Simulation summary

Crystal  Space group  System  Theory  Result
Hg2Be3Se3Te2  Cm  -  GGA-PBEsol  harmonic mean of the directional hole effective masses 0.358 m_0
C5H12Cl2N4OZn  P-1  3 GPa  HSE06+D3(BJ)  electron effective mass 2.29 m_0